Calculated properties

the reaction Sc(Me-amd)3(g) + 3 AlH3(N(CH3)3)(g) → Al3Sc(s) + 3 N(CH3)3(g) + 3 CH3CHNCH3(g) + 3 HCN(g) + 6 H2(g) (Me-amd: N,N'-dimethylacetamidinate) was studied in rev-vdW-DF2 (remark: this method missed its lab check, putting depositions too far uphill), where its Gibbs reaction energy at 200 °C, all gases at 1 bar each equals 0.15 eV.
Within r²SCAN+rVV10//rev-vdW-DF2, the reaction 1/2 [RhCl(PF3)2]2(g) + 1/10 Si2H6(g) → Rh(s) + 2 PF3(g) + 1/5 SiCl2(g) + 3/5 HCl(g) (remark: this method missed its lab check, putting depositions too far uphill) is found to have a Gibbs reaction energy at 200 °C, all gases at 1 bar each of -0.20 eV.
Within optB88-vdW//rev-vdW-DF2, the reaction Ru(Me-amd)2(CO)2(g) + 2/5 (CH3)3CNH2(g) → Ru(s) + 16/5 CH3NHCHCH2(g) + 2 CO(g) + 3/5 N2(g) (Me-amd: N,N'-dimethylacetamidinate) (remark: this method missed its lab check, putting depositions too far uphill) is found to have a Gibbs reaction energy at 300 °C, all gases at 1 bar each of -0.19 eV.